Computed values

compound & symmetry & case & functional & remark & result \\
\hline
CF$_2$C(O)CC(CF$_3$)O on the Al-terminated (001) surface of θ-phase CuAl$_2$ & - & - & RPBE//rev-vdW-DF2 & the same calculation in rev-vdW-DF2 missed its lab check & formation energy (against H2O(g), CH4(g), HF(g) and H2(g)) 10.30 eV \\
near-interface C dangling bond with three Si neighbours in SiO$_2$ on the polar 4H-SiC surfaces & - & 0.8 Å into the 4H-SiC from interface 2, the C face, (000-1), of 4H-SiC against SiO2, total charge 0, reaction: C• + H2 → C-H + H & r2SCAN+rVV10 & one path at one site in one model; the products have a lower arrangement; the same calculation in HSE06 missed its lab check & reverse barrier 0.11 eV; reaction energy (final less initial state) 0.04 eV \\
H$_2$S adsorbed on a fluorinated α-Al$_2$O$_3$(0001) surface bearing 5.1 terminal F/nm² and 5.1 bridging F/nm² & - & coverage 0.73 per nm², intact & r2SCAN+rVV10 & - & net Bader charge on the adsorbate 0.07 e; vacuum level shift on adsorption -0.85 eV \\
gaseous Ga(NHMe)3⁺ & - & doublet, cation of: tris(methylamido)gallium & ωB97X-D3(BJ) & - & zero-point energy 4.401 eV \\
B-Ta2O5 & C2/c & Li on Ta's site & DD-RSH-CAM & - & transition level above valence band (+2/+1) 1.64 eV; transition level below conduction band (+2/+1) 4.02 eV \\
TiGeSb & P4/nmm, no. 129 & r2SCAN structure & HSE06 + Boltzmann transport with a constant mean free path & not checked against measurements & transverse orbital magnetoresistance Δρ/ρ (averaged over three axes, with field times mean free path at 100 T nm) 1.0 %; transverse orbital magnetoresistance Δρ/ρ (averaged over three axes, with field times mean free path at 1000 T nm) 38 %; longitudinal orbital magnetoresistance Δρ/ρ (averaged over three axes, with field times mean free path at 100 T nm) 0.48 %; longitudinal orbital magnetoresistance Δρ/ρ (averaged over three axes, with field times mean free path at 1000 T nm) 14 % \\
clean W(110) surface & - & reaction MoCl5 → MoCl4* + Cl* at a full inhibitor layer of diethyl sulfide (bound by Et2S → C2H5S* + C2H5*; 2.7 per nm²), less one molecule per cell,, 1.48 nm² cell, gas at 10 Pa & transition-state theory on rev-vdW-DF2//r2SCAN+rVV10 & not checked against measurements; no saddle was found; the inhibitors move aside, over an unknown barrier; the products lie above the transition state; with estimated vibrations & log10 of the forward rate per site in s⁻¹, ignoring the reverse reaction (400 °C) 4.1 \\
Ge(OH)$_3$-NHGe(OH)$_3$ + H$_3$PO$_4$ reaction in water (Ge–N cleavage, cluster model of an oxidized Ge nitride surface) & - & 3 further explicit waters, etchant at 1 mol/L, associative path & LC-ωPBE-D3(BJ)/SMD//B3LYP-D4 & this method missed its lab check & Gibbs energy barrier at 25 °C (largest rise from the reactants or any minimum reached first) 17.1 kJ/mol; log10 of the Eyring rate per bond in s⁻¹ (25 °C, 1 mol/L of etchant) 9.8 \\
elementary step Ni(CH$_2$CHCH$_2$)$_2$* + H* ⟶ Ni(CH$_2$CHCH$_2$)* + CH$_3$CHCH$_2$* on Ni-terminated δ-phase Ni$_2$Si(100) (axes b < a < c) & - & - & r2SCAN+rVV10//rev-vdW-DF2 & this method puts whole depositions too far uphill & reaction energy (each species adsorbed separately) -0.76 eV \\
hafnon (HfSiO$_4$) & - & H interstitial (H$_\text{i}$), charge 0, spin 1/2, about C2 symmetry, nucleus: Hf with 8 O at 2.11 to 2.26 Å, 4.14 Å from the atom with the most spin, mean of 2 alike & HSE06 hybrid DFT & this charge is never the stable one; the isotropic part lacks core polarization & isotropic ¹⁷⁷Hf hyperfine coupling a 12.6 MHz; axial ¹⁷⁷Hf hyperfine coupling b (A∥ = a + 2b) 1.03 MHz \\
RhCl(PF3) adsorbed on Rh(111) & - & - & rev-vdW-DF2 & this method missed its lab check & formation energy (against Rh(s), HCl(g), HF(g), PH3(g) and H2(g)) -3.21 eV \\
ion-pair production in the gas phase (e + AlH(OH)$_2$ → AlH(OH)⁺ + OH⁻ + e) & - & - & B2GP-PLYP-D3(BJ)//ωB97X-D3(BJ) & not checked against measurements & thermochemical threshold energy at 0 K 10.82 eV \\
GaN (space group P63mc) with 2.08% Si occupancy of the Ga sites (9.2×10²⁰ Si atoms per cm³) & - & periodic array of neutral dopants, at the undoped r2SCAN lattice, no spin-orbit coupling & TASK on r2SCAN geometries & the same calculation in HSE06 missed its lab check & calculated change in the band gap on doping (between the host-like band edges) -0.014 eV \\
free-standing α-PbO$_2$-type (Pbcn) TiO$_2$(100) slab with 2 cation layers & - & indexed on a 4.5 × 5.5 × 4.9 Å cell, bare & r2SCAN on r2SCAN+rVV10 geometries & not checked against measurements; the film left that phase as it relaxed, and what it became depends on the search; these methods wrongly put other TiO2 phases below rutile & energy relative to the bulk rutile (P42/mnm) phase 1126.6 meV per cation \\
InGaZnO$_4$ (amorphous, quench rate = 3 K/ps) & - & In atom (bonded to 6 O at 2.05 to 2.30 Å), defect-free, quenched sample 4 & LAK on r2SCAN geometries & such values missed their lab check, which had only other elements; a learned potential made the glass & quadrupole coupling C_Q of ¹¹⁵In -111 MHz \\
near-interfacial (V_O + NH) defect in a-SiO$_2$/a-InGaZnO$_4$ heterostructure model 2 & - & 6.6 Å into the amorphous InGaZnO4 from interface 1 & r2SCAN meta-GGA & one site in one model; the passivant doesn't stay bonded at the defect; not checked against measurements & binding energy (positive if bound) relative to a free NH radical (charge +1 before and after) 4.74 eV; binding energy (positive if bound) relative to a free NH radical (charge 0 before and after) 5.77 eV; binding energy (positive if bound) relative to a free NH radical (Fermi level at the CBM of amorphous InGaZnO4) 5.77 eV \\